Calculated properties

We ran PBE+D3(BJ) on BiSb3Se4Te2 (#6) ((001) plane strained biaxially by -3%) and found that its unit-cell parameter a is 6.951 Å, its lattice constant b is 4.004 Å, its lattice parameter c is 10.17 Å, its ρ_calc is 6.896 g/cc, its average nearest-neighbor distance is 2.823 Å and its shortest Se–neighbor distance in the first coordination shell is 2.710 Å.

We ran GGA-PBE on rock-salt MgSe (#225) and found that its G_VRH is 41.59 GPa, its VRH Young's modulus is 101.6 GPa, its elastic stiffness coefficient c11 is 114.7 GPa, its elastic stiffness coefficient c12 is 34.02 GPa and its elastic stiffness coefficient c44 is 42.45 GPa.